Computed values

Task: estimate the r²SCAN on r²SCAN+rVV10 geometries result for a vacuum-separated HfO2 (101) slab containing 6 cation planes and constructed from the tetragonal structure (space group P42/nmc) (planes indexed in a 3.6 Å × 3.6 Å × 5.2 Å cell, no surface passivation, 2 substitutional Y (Hf site, top cation layer) and 1 vacant O site per 45 Å² cell) (remark: the same calculation in r2SCAN+rVV10 missed its lab check; the doped film is only metastable; the doped film is only metastable with the dopants in the middle).
Answer: Y seg. energy vs. mid-slab position (favourable when negative) -0.683 eV per Y

Task: estimate the r²SCAN result for an O atom (bonded to 1 In and 2 Ga at 1.85 to 2.24 Å) in In-Ga-Zn oxide (amorphous, 2:1:1 metal atomic ratio) (defect-free, melt-quenched sample 2) (remark: such values missed their lab check; a learned potential made the glass).
Answer: nuclear quadrupole coupling constant C_Q of ¹⁷O 4.56 MHz and EFG tensor asymmetry 0.63

Task: estimate the r²SCAN result for SiC in P63mc (4H, relaxed (pure) shear in the (11-22)[-1-123] system).
Answer: bond distance r_Si–C (bond with the largest elongation, shear strain 0%) 1.885 Å, bond distance r_Si–C (bond with the largest elongation, shear strain 1.4%) 1.887 Å, bond distance r_Si–C (bond with the largest elongation, shear strain 3.5%) 1.892 Å, bond distance r_Si–C (bond with the largest elongation, shear strain 7%) 1.900 Å, bond distance r_Si–C (bond with the largest elongation, shear strain 10.5%) 1.911 Å and bond distance r_Si–C (bond with the largest elongation, shear strain 14%) 1.923 Å

Q: What does ωB97M-V//ωB97X-D3(BJ) give for AlCl2⁻(g) → AlCl(g) + Cl⁻(g) (remark: not checked against measurements)?
A: The ΔE_diss(0 K) is 1.68 eV.

Task: estimate the r²SCAN-D4//ωB97X-D3(BJ) result for the gas-phase dissociative electron attachment e⁻ + SiF3(hfac) → SiF2(hfac) + F⁻ (hfac: hexafluoroacetylacetonato) (remark: not checked against measurements).
Answer: thermochemical threshold Eth(0 K) 1.05 eV

Task: estimate the HISS result for a Si dangling bond backed by three Si atoms near the interface of SiO2 on Si0.75Ge0.25(001) under strain to Si (0.8 Å into the Si0.75Ge0.25 from interface 2, total charge -1, reaction: Si-H + H in a bond of the channel → bare Si + H2) (remark: one path at one site in one model; the bonds that change differ from those named; the products have a lower arrangement; the same calculation in HSE06 missed its lab check).
Answer: energy of the final state relative to the neutral dangling bond alone, H2 in the gas and an electron at the conduction edge of Si0.75Ge0.25 0.52 eV

Q: What does r²SCAN give for rock salt GaN with compensating vacancies on 2.08% of the cation sites and compensating vacancies on 2.08% of the N sites (Ga47N47 supercell, cell shape and volume relaxed to zero stress) (remark: the same calculation in r2SCAN+rVV10 missed its lab check)?
A: The relative energy (wurtzite phase = 0) is 833.2 meV per formula unit.

Task: estimate the RPBE on PBEsol geometries result for Si substituting for Ru at an ⟨a⟩-type edge dislocation on the prismatic plane in Ru in P63/mmc (slip vector 1/3⟨11-20⟩, slip plane (1-100), dislocation line parallel to [0001], linear defect density 1 per 8.5 Å) (remark: the same calculation in r2SCAN missed its lab check in other metals).
Answer: defect–dislocation interaction energy, with attraction counted as positive 1.42 eV

Q: What does LAK on r²SCAN geometries give for a Ga atom (neighbours O at 1.80, 1.82, 1.83 and 1.93 Å; nearest metal Zn at 3.00 Å; 4.48 Å from the defect) at an O vacancy (charge +1; the missing O was bonded to 5 Zn; nearest metals Zn at 2.2 Å, Zn at 2.2 Å, Zn at 2.3 Å, Zn at 2.4 Å and Zn at 2.7 Å) in amorphous Ga-Zn oxide (Ga:Zn = 1:5) (remark: a learned potential made the glass; it may ionize in a larger cell; this form is never the stable one in HSE06)?
A: The s contribution to the local spin moment in the PAW sphere is 0.002 electrons, the p contribution to the atom's net spin in its projector augmented-wave (PAW) sphere is 0.003 electrons and the d component of the site-projected spin magnetisation (PAW sphere) is 0.001 electrons.

Task: estimate the transition-state theory with Eckart tunneling on PBE0-D3(BJ)//ωB97X-D3(BJ) result for the gas-phase reaction HfI4 + Si(OH)(OSiH3)3 → Hf(OH)I3 + SiI(OSiH3)3 (second reactant: a molecular model of a lone silanol; surface modeled: silica) (remark: not checked against measurements; another of the model's groups binds in the highest saddle, which may lie too low).
Answer: common logarithm of the high-pressure limiting rate coefficient in cm³ molecule⁻¹ s⁻¹ at 100 °C -21.5, common logarithm of the high-pressure limiting rate coefficient in cm³ molecule⁻¹ s⁻¹ at 200 °C -20.6, common logarithm of the high-pressure limiting rate coefficient in cm³ molecule⁻¹ s⁻¹ at 300 °C -20.1 and common logarithm of the high-pressure limiting rate coefficient in cm³ molecule⁻¹ s⁻¹ at 400 °C -19.6

Task: estimate the r²SCAN result for Pca2₁ HfO2 with 18.8% Ga on cation sites, compensated by vacancies on 4.69% of O sites (0 GPa, Hf26Ga6O61 quasirandom supercell, single configuration).
Answer: direction-averaged clamped-strain static permittivity 21.7, long-axis (a) static dielectric constant, strain-clamped 19.7, static dielectric tensor component ε22 at constant strain 22.9 and clamped static relative permittivity along the polar axis c 22.6

Q: What does HSE06 give for the point defect V_Si in ZrSiO4 in I41/amd (charge -1, spin 1/2, about C1 symmetry, nucleus: Zr with 8 O at 2.10 to 2.28 Å, 3.1 Å from the atom with the most spin) (remark: the state is in doubt; the isotropic part is numerically unsure by about 3 MHz; the isotropic part lacks core polarization)?
A: The smallest-magnitude principal value of the ⁹¹Zr hyperfine tensor is 2.10 MHz, the intermediate-magnitude principal value of the ⁹¹Zr hyperfine tensor is 3.79 MHz and the zirconium-91 principal hyperfine coupling (largest in magnitude) is 4.03 MHz.

Task: estimate the r²SCAN+rVV10 result for a full inhibitor layer of bis(dimethylamino)dimethylsilane (bound by SiMe2(NMe2)2 + H* → SiC4H12N* + C2H7N) on a-Ta2O5 with an OH site density of 4.7 sites/nm² (in-plane cell area 1.27 nm², areal density of 3.1 molecules/nm²) (remark: this method missed its lab check on layers' densities and losses; one patch of a glass that a learned potential made; the slab has a lower form).
Answer: mean ΔE_rxn per molecule -1.25 eV and reaction energy of putting back the most weakly held molecule -0.89 eV

Q: What does r²SCAN+rVV10 give for the etch step (*N)2(*NH)Si(SH) + HF(g) → (*N)2SiF(SH) + *NH2 (HF breaking the Si-N back bond (to *NH)) on β-Si3N4(0001) with 6.0 × 10¹⁴ NH2/cm² and 6.0 × 10¹⁴ NH/cm² (periodic slab with a lateral area of 1.50 nm²)?
A: The ΔE_ZPE, adsorbed reactant to TS is 0.08 eV, the transition-state ZPVE relative to that of the separated reactants is 0.13 eV, the ZPE correction to the reactant adsorption energy is 0.06 eV and the ΔZPE of reaction, from isolated reactants to product is 0.12 eV.

Task: estimate the HSE06 on r²SCAN geometries result for an O atom (bonded to 1 In and 2 Ga; 3.02 Å from the defect) at an O vacancy holding one H (charge +1; as H on metal; the missing O was bonded to 2 In, 1 Ga and 1 Zn; nearest metals Ga at 1.7 Å, In at 2.1 Å, In at 2.6 Å, Zn at 2.6 Å and Ga at 3.7 Å) in amorphous In-Ga-Zn oxide (In:Ga:Zn = 1:3:2) (remark: such values missed their lab check; a learned potential made the glass).
Answer: nuclear quadrupole coupling constant C_Q of ¹⁷O 4.23 MHz

Task: estimate the ωB97M-V//r²SCAN+rVV10 result for SiH3(NEt2) adsorbed on Si(100)-(2×1), with one Cl on each dimer atom (coverage 0.85 per nm², intact) (remark: not checked against measurements).
Answer: adsorbate binding energy Eb (more negative = stronger binding) -0.43 eV

Q: What does r²SCAN give for Al in Fm-3m (biaxial tension, εxx = εyy, σzz = 0, z ⊥ (100))?
A: The minimum acoustic tensor eigenvalue ρv² under 8% biaxial strain is 8.6 GPa.

Q: What does ωB97X-D3(BJ) give for the activated complex in the gas-phase protolytic reaction MoCl4 + HN(CH3)2 → Mo(N(CH3)2)Cl3 + HCl (reaction path with spin multiplicity 3)?
A: The d(H–Cl) of the forming bond is 1.34 Å and the MBO of the forming H–Cl bond is 0.82.

Q: What does r²SCAN+rVV10//rev-vdW-DF2 give for H loss from cyclo[C(CH2CH3)CH2CH2CH2CH2CH2]* to the surface, giving cyclo[C(CH2CH3)CH2CH2CH2CH2CH]* + H*, on Mo(110) (remark: not checked against measurements)?
A: The reaction energy relative to isolated adsorbed species, without coadsorbate interactions is -0.85 eV.

Q: What does ωB97M-V/SMD//B3LYP-D4 with 12 explicit outer waters and a learned potential's vibrations give for the aqueous conversion of [Ru(C6H12NO4)(H2O)2]²⁺ (octahedral, doublet, ligand bound by 2 alcohol OH, 1 amine N and 1 carboxyl O, protonated at coordinated alcohol O ×2) to [Ru(C6H12NO4)(H2O)3]²⁺ (octahedral, doublet, ligand bound by 1 alcohol OH, 1 amine N and 1 carboxyl O, protonated at alcohol O and coordinated alcohol O) (balanced by liquid water; ligand, in any protonation state: bicinate) (remark: not checked against measurements; unsure by about 10 kJ/mol)?
A: The ΔG°(25 °C) is 11.0 kJ/mol.

Task: estimate the r²SCAN with a full core hole result for an O atom (neighbours Ga at 1.89 Å (which has 4 O), Ga at 2.05 Å (5 O), In at 2.32 Å (5 O), In at 2.35 Å (5 O); 2.8 Å from the defect) at an O vacancy (charge 0; the missing O was bonded to 3 In and 1 Zn; nearest metals Zn at 1.6 Å, In at 1.6 Å, In at 2.3 Å, In at 2.5 Å and Ga at 3.6 Å) in non-crystalline InGaZnO4 (broadening of 1 eV, energy axis shifted so the ZnO peak matches experiment) (remark: not checked against measurements; a learned potential made the glass).
Answer: X-ray absorption cross-section σ at O K-edge peak 1 of 2 1.31 Mb and σ_peak (O K-edge, 2nd of 2 peaks) 0.68 Mb

Q: What does r²SCAN give for an O atom (bonded to 1 In, 1 Ga and 2 Zn; 3.79 Å from the defect) at interstitial H (charge +1; as a hydroxyl; nearest metals Ga at 2.5 Å, In at 2.5 Å, In at 2.6 Å, Ga at 2.7 Å and In at 2.8 Å) in In-Ga-Zn oxide (amorphous, 4:2:3 metal atomic ratio) (remark: such values missed their lab check; a learned potential made the glass)?
A: The nuclear quadrupole coupling constant C_Q of ¹⁷O is 2.82 MHz and the EFG tensor asymmetry is 0.30.

Q: What does LDA give for wurtzite AlN with Ca on 16.7% of the cation sites and Hf on 16.7% of the cation sites ((0001) film at -1% biaxial strain, one quasi-random Al32Ca8Hf8N48 cell) (remark: not checked against measurements)?
A: The ε⊥(0) relative to c at fixed strain is 10.02 and the clamped static relative permittivity along the c axis is 12.43.

Task: estimate the HSE06 on r²SCAN geometries result for an In atom (bonded to 6 O at 2.12 to 2.28 Å) (the higher in coupling of 2 such) in a-In-Ga-O (cation ratio In:Ga = 2:1) (defect-free, melt-quenched sample 1) (remark: such values missed their lab check, which had only other elements; a learned potential made the glass).
Answer: QCC C_Q for In-115 145 MHz

Q: What does scalar-relativistic MP2 give for an isolated pair of neutral B and Y atoms (lowest electronic state found, relative to the separate atoms) (remark: not checked against measurements)?
A: The pair potential V(r) at r = 0.9 Å is 62.12 eV, the pair potential V(r) at r = 1 Å is 37.76 eV, the pair potential V(r) at r = 1.1 Å is 22.94 eV, the pair potential V(r) at r = 1.2 Å is 14.03 eV, the pair potential V(r) at r = 1.3 Å is 8.598 eV and the pair potential V(r) at r = 1.4 Å is 5.116 eV.

Task: estimate the HSE06 result for P21/c monoclinic HfO2 doped with Ce on 6.25% of cation sites, dopants filling adjacent cation planes in turn, planes normal to b of the polar phase (Hf30Ce2O64 supercell, cell shape and volume relaxed to zero stress) (remark: not checked against measurements).
Answer: shortest cell edge in the pseudocubic setting 5.156 Å, intermediate pseudocubic lattice constant 5.192 Å and longest pseudocubic lattice parameter 5.327 Å

Task: estimate the transition-state theory on rev-vdW-DF2//r²SCAN+rVV10 result for the reaction O-H* + Hf(NMe2)4 → O-Hf(NMe2)3* + HNMe2 (Hf(NMe2)4 = tetrakis(dimethylamido)hafnium) at a full inhibitor layer of butyltrihydroxysilane (bound by Si(nBu)(OH)3 + H* → SiC4H11O2* + H2O; 2.8 per nm²) on a-SiO2 with an OH site density of 4.1 sites/nm² (lateral cell area 1.45 nm², under 10 Pa of gas) (remark: not checked against measurements; an unconfirmed saddle; one patch of a glass that a learned potential made; the separated products may be too high; the slab has a lower form; with estimated vibrations).
Answer: log10 of the net rate per site in s⁻¹ at 150 °C, ignoring competing reactions -4.9, log10 of the net rate per site in s⁻¹ at 250 °C, ignoring competing reactions -5.0 and log10 of the net rate per site in s⁻¹ at 350 °C, ignoring competing reactions -5.0

Q: What does r²SCAN give for P42/nmc tetragonal ZrO2, Mg on 3.12% of cation sites, compensating O vacancies on 1.56% of O sites (epitaxially strained to the (111) plane of the polar phase at 0% biaxial strain, in its own lowest-energy orientation, single Zr31MgO63 SQS) (remark: not checked against measurements)?
A: The ε∞ (mean) is 5.00.

Q: What does transition-state theory on ωB97M-V//r²SCAN+rVV10 (no better than guessing on published processes) give for the initial uptake of Hf(NO3)4 with no inhibitor on amorphous Si3N4 film surface (4.3 NH2/nm² and 4.3 NH/nm²) against amorphous SiO2 film surface (4.1 OH/nm²) (precursor supplied at 10 Pa) (remark: r2SCAN+rVV10 missed its lab check on sticking probabilities; first steps on ideal surfaces, not a film's selectivity; one patch of a glass that a learned potential made; the slab has a lower form; this approach missed its lab check on selectivity; uptake on Si3N4 may be too high)?
A: The log10 of the uptake rate ratio of Si3N4 to SiO2 at 250 °C is 1.4 and the log10 of the uptake rate ratio of Si3N4 to SiO2 at 350 °C is 1.1.

Task: estimate the transition-state theory on rev-vdW-DF2//r²SCAN+rVV10 result for the reaction EtSH → SEt* + H* (by S-H scission; EtSH = ethanethiol) on a-HfO2 with an OH site density of 6.7 sites/nm² (lateral cell area 1.19 nm², under 10 Pa of gas) (remark: this method missed its lab check on sticking probabilities; one patch of a glass that a learned potential made; other bonds change too; with estimated vibrations).
Answer: log10 of the surface reaction rate constant relative to the adsorbed state, k in s⁻¹, T = 250 °C 9.4

Q: What does r²SCAN (VASP) give for interstitial Na at the (111) extrinsic stacking fault in GaAs in F-43m (q = +1) (remark: not checked against measurements; uncertain by about 0.005 eV from the potential step across the fault)?
A: The energy of segregation from the guest's lower-energy side of the polar fault to its preferred site within or next to the fault (negative when bound) is -0.435 eV.

Q: What does r²SCAN+rVV10 give for free-standing SnO2 in the rutile structure (P42/mnm, (100) slab, thickness = 5 cation layers) (clean slab) (remark: not checked against measurements)?
A: The longitudinal surface stress along the 3.20 Å edge of the surface cell (negative if compressive) is 4.65 N/m, the surface stress perpendicular to the 3.20 Å cell edge (tensile positive) is -0.42 N/m and the shear surface stress abs(f12) (axis 1 along the 3.20 Å lattice vector) is 0.00 N/m.